When FeNi5 (P4/mmm) (+3% biaxial strain in the (001) plane) is calculated with DFT (PBEsol), the average volume per atom is 11 A^3/atom.
When Ir3Te2 (R32) (on the lattice of Pt3Te2) is calculated with hybrid DFT (HSE06), the computed electronic band gap is 0.0 eV.
We ran hybrid DFT (HSE06) on rhombohedral intermetallic Hf2NbMo3 (R-3m, rhombohedral) ((0001) biaxial strain, ε = +2%) and found that its average volume per atom is 19 A^3/atom.
We ran DFT (r2SCAN) on Sc4SiSe2S (Pmmm) and found that its computed electronic band gap is 0.0 eV.
When tetragonal GaAl4P4As (I-4, tetragonal) is calculated with hybrid DFT (HSE06), the formation energy per atom is -0.7 eV atom⁻¹.
We ran optB88-vdW on monoclinic C5H13Cl3N2Zn (P21, monoclinic) and found that its electron band mass is 1.11 m_e.
When cubic intermetallic VAu3 (Pm-3m, cubic) (at the lattice parameters of VRh3) is calculated with DFT (r2SCAN), the average nearest-neighbor distance is 2.668 Å and the mean distance between the gold site and the 12 closest atoms is 2.668 Å.
We ran DFT (r2SCAN) on monoclinic intermetallic Ta4V3CrFe4 (P2/m, monoclinic) and found that its K_0 is 251 GPa.
We ran DFT (r2SCAN) on BaCaRuInO6 (F-43m) (remark: not the ground state) and found that its computed electronic band gap is 1.1 eV.
When tetragonal intermetallic TiFe2Al (P4/mmm, tetragonal) is calculated with vdW-DF2 (remark: without LO-TO splitting), the highest Γ-point phonon frequency is 338 1/cm.
We ran r²SCAN+D3(BJ) on monoclinic C6F2N4S2 (P21/c, monoclinic) (at 6 GPa) and found that its average volume per atom is 11 A^3/atom.
When trigonal Ga2Sc4N3P3 (P3m1, trigonal) is calculated with DFT (r2SCAN), the electron band mass is 0.34 m_e.
We ran DFT (r2SCAN) on cubic beryllium germanide Be2Ge (Fm-3m, cubic) and found that its computed electronic band gap is 0.0 eV.
We ran hybrid DFT (HSE06) on tetragonal silver manganese gallium telluride AgMn2GaTe4 (I-42m, tetragonal) (at the lattice parameters of AgCd2GaTe4) and found that its magnetic moment per atom is 1.2 μB/atom.
When Hf2Zr2S7Se (P3m1) (-1% uniaxial strain along [0001]) is calculated with HSE06+D3, the electron band mass is 0.65 m_e.
When tetragonal AgAlGeO4 (I-4, tetragonal) is calculated with SCAN, the harmonic mean of the directional hole effective masses is 3.630 m_e.